Calculated properties

1. Nb₄BC₂ (Cmcm): r²SCAN electric field gradient Vzz at B 0.70 ×10²¹ V/m², EFG asymmetry parameter η at the B site 0.62, B NQCC (absolute value) 0.685 MHz, highest-frequency B NQR line 0.364 MHz, electric field gradient Vzz at C -0.72 ×10²¹ V/m², EFG asymmetry parameter η at the C site 0.31
2. BaHf(PO₄)₂ (P3̄): r²SCAN electric field gradient Vzz at Ba 3.60 ×10²¹ V/m², EFG asymmetry parameter η at the Ba site 0.00, Ba NQCC (absolute value) 20.6 MHz, highest-frequency Ba NQR line 10.3 MHz, electric field gradient Vzz at Hf -11.5 ×10²¹ V/m², EFG asymmetry parameter η at the Hf site 0.00
3. LiSn₂IBr₄ (C2/m): r2SCAN+rVV10 electric field gradient Vzz at I -30.6 ×10²¹ V/m², EFG asymmetry parameter η at the I site 0.53, I NQCC (absolute value) 509 MHz, highest-frequency I NQR line 146 MHz
4. Cs₂CoSiO₄ (Cmc2₁): r2SCAN+U electric field gradient Vzz at Co 5.14 ×10²¹ V/m², EFG asymmetry parameter η at the Co site 0.35, Co NQCC (absolute value) 52.2 MHz, highest-frequency Co NQR line 11.1 MHz, electric field gradient Vzz at Si 1.04 ×10²¹ V/m², EFG asymmetry parameter η at the Si site 0.39
5. AgGaGe₂O₆ (C2/c): r²SCAN electric field gradient Vzz at Ag 11.3 ×10²¹ V/m², EFG asymmetry parameter η at the Ag site 0.83, electric field gradient Vzz at Ga -6.46 ×10²¹ V/m², EFG asymmetry parameter η at the Ga site 0.20, Ga NQCC (absolute value) 26.7 MHz, highest-frequency Ga NQR line 13.4 MHz
6. O3-NaVS₂: r²SCAN electric field gradient Vzz at Na -0.41 ×10²¹ V/m², EFG asymmetry parameter η at the Na site 0.39, Na NQCC (absolute value) 1.03 MHz, highest-frequency Na NQR line 0.527 MHz, electric field gradient Vzz at V -5.47 ×10²¹ V/m², EFG asymmetry parameter η at the V site 0.45
7. Sr₄MgZn (P4/mmm): r²SCAN electric field gradient Vzz at Mg 0.11 ×10²¹ V/m², EFG asymmetry parameter η at the Mg site 0.00, Mg NQCC (absolute value) 0.532 MHz, highest-frequency Mg NQR line 0.160 MHz, electric field gradient Vzz at Zn 0.44 ×10²¹ V/m², EFG asymmetry parameter η at the Zn site 0.00
8. NaNpO₂(CO₃) (Pmn2₁): r2SCAN+U electric field gradient Vzz at Na -0.81 ×10²¹ V/m², EFG asymmetry parameter η at the Na site 0.38, Na NQCC (absolute value) 2.05 MHz, highest-frequency Na NQR line 1.05 MHz, electric field gradient Vzz at C 2.81 ×10²¹ V/m², EFG asymmetry parameter η at the C site 0.09
9. Nb₃Mo₄ (R3̄): r²SCAN electric field gradient Vzz at Nb 0.51 ×10²¹ V/m², EFG asymmetry parameter η at the Nb site 0.55, Nb NQCC (absolute value) 3.91 MHz, highest-frequency Nb NQR line 0.635 MHz
10. Al₂WO₆ (P3̄1m): r²SCAN electric field gradient Vzz at Al 0.31 ×10²¹ V/m², EFG asymmetry parameter η at the Al site 0.00, Al NQCC (absolute value) 1.11 MHz, highest-frequency Al NQR line 0.333 MHz, electric field gradient Vzz at W -8.05 ×10²¹ V/m², EFG asymmetry parameter η at the W site 0.00
11. Ca₄Ag₃Zn (Pmm2): r²SCAN electric field gradient Vzz at Zn 3.21 ×10²¹ V/m², EFG asymmetry parameter η at the Zn site 0.34, Zn NQCC (absolute value) 9.47 MHz, highest-frequency Zn NQR line 2.78 MHz
12. bromine(V) fluoride (BrF₅) (Cmc2₁): r2SCAN+rVV10 electric field gradient Vzz at Br -26.6 ×10²¹ V/m², EFG asymmetry parameter η at the Br site 0.10, Br NQCC (absolute value) 199 MHz, highest-frequency Br NQR line 99.6 MHz